{"formula": "calcium rhodium arsenide Ca2Rh3As", "sg": "R-3m", "xc": "r2SCAN+rVV10", "E_f [eV/atom]": -0.73}
{"formula": "CoAl(BO3)2", "sg": "R-3", "xc": "r2SCAN", "computed band-gap energy [eV]": 2.15}